First-principles data

Task: estimate the rev-vdW-DF2 result for hydrogen atom adsorbed on Al/Ni-terminated NiAl (110) with a prior H coverage of 8.5 per nm² (simulation cell of 1.64 nm² in the surface plane).
Answer: d_min(H–Ni), adsorbate H to surface Ni 1.62 angstrom and d_min(H–Al), adsorbate H to surface Al 1.80 angstrom